First-principles data

DFT (r2SCAN) predicts that Sr3BiGaHf4Ge3O20 [C2, no. 5] has an atomic volume of 13.9 Å³/atom.

DFT (r2SCAN) predicts that KMn7O12 [Im-3] has an atomic volume of 9.9 Å³/atom.